Computed values

| Compound | Space group | Theory | Result |
|---|---|---|---|
| SrMg5Sn2 | Immm | DFT (r2SCAN) | unscreened intraband plasma energy 2.59 eV; lowest unscreened intraband plasma energy over electric-field directions 2.27 eV; lowest plasmon frequency 11.70 eV; percentage of solar radiation absorbed by an opaque slab 43 %; T_lum (film thickness 10 nm) 15 %; energy width ΔE of the hyperbolic window 0.00 eV |
| MgCo2Al3 | P4/mmm | DFT (r2SCAN) | unscreened intraband plasma energy 4.99 eV; lowest unscreened intraband plasma energy over electric-field directions 4.84 eV; lowest plasmon frequency 17.11 eV; plasmonic quality factor −ε1/ε2 at 633 nm 0.15; percentage of solar radiation absorbed by an opaque slab 41 %; T_lum (film thickness 10 nm) 24 % |
| manganese monoboride (MnB) | I41/amd | DFT (r2SCAN) | unscreened intraband plasma energy 3.42 eV; lowest unscreened intraband plasma energy over electric-field directions 2.91 eV; lowest plasmon frequency 10.71 eV; percentage of solar radiation absorbed by an opaque slab 44 %; T_lum (film thickness 10 nm) 21 %; energy width ΔE of the hyperbolic window 0.00 eV |
| ZrTiMoCu | F-43m | DFT (r2SCAN) | unscreened intraband plasma energy 4.44 eV; lowest plasmon frequency 14.53 eV; plasmonic quality factor −ε1/ε2 at 633 nm 0.18; percentage of solar radiation absorbed by an opaque slab 37 %; T_lum (film thickness 10 nm) 21 %; average interband ε₂ between 800 and 2500 nm 55 |
| LaMg3Ni2 | C2/m | DFT (r2SCAN) | unscreened intraband plasma energy 3.54 eV; lowest unscreened intraband plasma energy over electric-field directions 3.15 eV; lowest plasmon frequency 11.76 eV; plasmonic quality factor −ε1/ε2 at 633 nm 0.34; percentage of solar radiation absorbed by an opaque slab 33 %; T_lum (film thickness 10 nm) 24 % |
| CaRh2As2 | I4/mmm | DFT (r2SCAN) | unscreened intraband plasma energy 3.09 eV; lowest unscreened intraband plasma energy over electric-field directions 2.68 eV; lowest plasmon frequency 15.58 eV; percentage of solar radiation absorbed by an opaque slab 46 %; T_lum (film thickness 10 nm) 31 %; energy width ΔE of the hyperbolic window 0.00 eV |
| Ta2AgAl3 | P63/mmc | DFT (r2SCAN) | unscreened intraband plasma energy 2.58 eV; lowest unscreened intraband plasma energy over electric-field directions 2.03 eV; lowest plasmon frequency 18.92 eV; percentage of solar radiation absorbed by an opaque slab 46 %; T_lum (film thickness 10 nm) 19 %; energy width ΔE of the hyperbolic window 0.00 eV |
| SmPdCd | P-62m | DFT (r2SCAN) | unscreened intraband plasma energy 3.44 eV; lowest unscreened intraband plasma energy over electric-field directions 2.96 eV; lowest plasmon frequency 10.78 eV; plasmonic quality factor −ε1/ε2 at 633 nm 0.18; percentage of solar radiation absorbed by an opaque slab 39 %; T_lum (film thickness 10 nm) 32 % |
| BaPd2Au3 | P6/mmm | DFT (r2SCAN) | unscreened intraband plasma energy 4.93 eV; lowest unscreened intraband plasma energy over electric-field directions 4.74 eV; plasmonic quality factor −ε1/ε2 at 633 nm 0.28; percentage of solar radiation absorbed by an opaque slab 45 %; T_lum (film thickness 10 nm) 32 %; average interband ε₂ between 800 and 2500 nm 16 |
| CaYCu2Si4 | Amm2 | DFT (r2SCAN) | unscreened intraband plasma energy 3.94 eV; lowest unscreened intraband plasma energy over electric-field directions 2.41 eV; lowest plasmon frequency 16.03 eV; percentage of solar radiation absorbed by an opaque slab 44 %; T_lum (film thickness 10 nm) 23 %; energy width ΔE of the hyperbolic window 0.00 eV |
| palladium diantimonide (PdSb2) | Pnnm | DFT (r2SCAN) | unscreened intraband plasma energy 4.42 eV; lowest unscreened intraband plasma energy over electric-field directions 4.12 eV; lowest plasmon frequency 16.13 eV; percentage of solar radiation absorbed by an opaque slab 40 %; T_lum (film thickness 10 nm) 13 %; energy width ΔE of the hyperbolic window 0.00 eV |
| Sr3Pt8Sn | R3m | DFT (r2SCAN) | unscreened intraband plasma energy 3.51 eV; lowest unscreened intraband plasma energy over electric-field directions 3.26 eV; lowest plasmon frequency 22.09 eV; percentage of solar radiation absorbed by an opaque slab 42 %; T_lum (film thickness 10 nm) 21 %; energy width ΔE of the hyperbolic window 0.00 eV |